{"compound": "LaPt2Zn2", "space_group": "No. 139", "method": "MACE-MPA-0 (machine-learned potential)", "lowest zone-centre optic mode frequency (negative when imaginary) [1/cm]": 61.48}
{"compound": "K2NiCl5", "space_group": "No. 107", "method": "MACE-MPA-0 (machine-learned potential)", "formation energy [eV atom⁻¹]": -1.36}
{"compound": "CuAu-I ordered In0.5Ga0.5As", "method": "DFT (PBEsol)", "polycrystalline shear modulus in the Voigt-Reuss-Hill approximation [GPa]": 32.72, "VRH Young's modulus [GPa]": 83.38, "single-crystal elastic constant C11 [GPa]": 110.3, "single-crystal elastic constant C12 [GPa]": 26.20, "single-crystal elastic constant C13 [GPa]": 46.85, "single-crystal elastic constant C33 [GPa]": 92.76}
{"compound": "Fe7Co3PdNi3", "space_group": "P4mm", "system": "+1.8% shear strain between [001] and [100]", "method": "DFT (PBEsol)", "magnetic moment per atom [Bohr magnetons per atom]": 1.82}
{"compound": "Ta4W5", "space_group": "No. 164", "method": "optB88-vdW", "atomic volume [Å³/atom]": 16.8}
{"compound": "Zr5Au3", "space_group": "No. 123", "method": "DFT (LDA)", "density of states within about 0.2 eV of the Fermi energy [states/eV per atom]": 0.729}
{"compound": "Pb3Hg3S2Te4", "space_group": "P4mm", "method": "DFT (r2SCAN)", "density ρ [g/cc]": 8.307, "avg. NN distance rNN [Å]": 2.871, "unit cell dimension a [Å]": 4.390, "unit-cell edge length c [Å]": 18.65, "avg. 1NN shell distance (Hg site) [Å]": 3.081}
{"compound": "Sc4TiCd5", "space_group": "No. 123", "method": "TM", "magnetic moment per atom [Bohr magnetons per atom]": 0.12}